DFT results

LaCN2F (P21/m)
functional: r2SCAN
mean distance from F to its 14 nearest neighbours: 2.753 Å